Computed values

Compound	Symmetry	Case	Theory	Remark	Result
BiLuO4	#15	neutral Lu vacancy, 24-atom cell	LDA	-	total spin moment per cell 3 μB; highest spin magnetic moment among all atomic sites 0.577 μB
Ca6O8Pt	#225	F-for-O substitution (6-fold site), 1 in 32	PBEsol	-	calculated widest band gap in the vicinity of the Fermi level 1.768 eV; calculated energy gap between occupied and unoccupied states 0.000 eV
LaY4Ag	P4/mmm	-	r2SCAN	-	ΔE_f -0.07 eV atom⁻¹
CaMg2Zn9	#12	Al-for-Zn substitution (site 2 of 3), 1 in 27	GAM	doubtful: it includes the strain energy of another functional's geometry	ΔE_sub 0.30 eV